Calculated properties

At the LC-ωPBE-D3(BJ)/SMD//B3LYP-D4 with no outer waters level, the aqueous conversion of [Fe(C2H8N2)3]³⁺ (octahedral, doublet, ligand bound by 6 amine N) to [Fe(C2H8N2)2(C2H9N2)(OH)]³⁺ (octahedral, doublet, ligand bound by 5 amine N, protonated at amine N) (balanced by liquid water; ligand, in any protonation state: ethylenediamine) (remark: not checked against measurements) shows a change in standard Gibbs free energy at 25 °C of 38.0 kJ mol⁻¹. According to ωB97M-V/SMD//B3LYP-D4 with no outer waters, the aqueous conversion of [Zn(C7H3NO4)(H2O)4] (octahedral, singlet, ligand bound by 1 carboxyl O and 1 ring N) to [Zn(C7H3NO4)(H2O)3] (trigonal bipyramidal, singlet, ligand bound by 1 carboxyl O and 1 ring N) (balanced by liquid water; ligand, in any protonation state: dipicolinate) (remark: not checked against measurements) has a change in standard Gibbs free energy at 25 °C of -0.3 kJ mol⁻¹. At the PBE0-D3(BJ)/SMD//B3LYP-D4 with no outer waters level, the aqueous conversion of [In(C2H3O2)3(H2O)3] (octahedral, singlet, ligand bound by 3 carboxyl O) to [In(C2H3O2)3(H2O)2] (pentagonal bipyramidal, singlet, ligand bound by 5 carboxyl O) (balanced by liquid water; ligand, in any protonation state: acetate) (remark: not checked against measurements) shows a change in standard Gibbs free energy at 25 °C of 5.3 kJ mol⁻¹. According to r2SCAN-D4/SMD//B3LYP-D4 with no outer waters, the aqueous conversion of [Ti(C2H8O7P2)(OH)2(H2O)2]²⁺ (octahedral, singlet, ligand bound by 2 phosphoryl O, protonated at alcohol O and phosphoryl O ×4) to [Ti(C2H8O7P2)(OH)2(H2O)3]²⁺ (octahedral, singlet, ligand bound by 1 phosphoryl O, protonated at alcohol O and phosphoryl O ×4) (balanced by liquid water; ligand, in any protonation state: 1-hydroxyethane-1,1-diphosphonate) (remark: not checked against measurements) has a change in standard Gibbs free energy at 25 °C of 9.5 kJ mol⁻¹. At the r2SCAN-D4/SMD//B3LYP-D4 with no outer waters level, the aqueous conversion of [As(C4H2O6)(OH)3]²⁻ (octahedral, singlet, ligand bound by 2 alcohol O and 1 carboxyl O) to [AsO(C4H3O6)(OH)2]²⁻ (trigonal bipyramidal, singlet, ligand bound by 1 alcohol O and 1 carboxyl O, protonated at alcohol O) (balanced by liquid water; ligand, in any protonation state: L-tartrate) (remark: not checked against measurements) shows a change in standard Gibbs free energy at 25 °C of 14.4 kJ mol⁻¹. According to ωB97M-V/SMD//B3LYP-D4 with no outer waters, the aqueous conversion of [Cu(NH3)4(H2O)]³⁺ (square pyramidal, singlet) to [Cu(NH3)4(H2O)2]³⁺ (octahedral, singlet) (balanced with H2O(l)) (remark: not checked against measurements) has a change in standard Gibbs free energy at 25 °C of -5.7 kJ mol⁻¹. According to ωB97M-V/SMD//B3LYP-D4 with no outer waters, the aqueous conversion of [CuF3(H2O)3] (octahedral, triplet) to [CuF3(H2O)2] (square pyramidal, singlet) (balanced with H2O(l)) (remark: not checked against measurements) has a change in standard Gibbs free energy at 25 °C of 21.8 kJ mol⁻¹. At the ωB97M-V/SMD//B3LYP-D4 with no outer waters level, the aqueous conversion of [Te(HO2)(OH)3] (seesaw, singlet, ligand bound by 1 O, protonated at O) to [TeO(HO2)(OH)] (trigonal pyramidal, singlet, ligand bound by 1 O, protonated at O) (balanced by liquid water; ligand, in any protonation state: peroxide) (remark: not checked against measurements) shows a change in standard Gibbs free energy at 25 °C of 4.8 kJ mol⁻¹.